| compound | symmetry | case | theory | minimum B–O interatomic distance in charge state -1 [Å] | Δr(B) from the lattice site, q = -1 [Å] |
|---|---|---|---|---|---|
| ZrSiO4 | I41/amd | B on Zr's site | DFT-r2SCAN | 1.38 | 1.42 |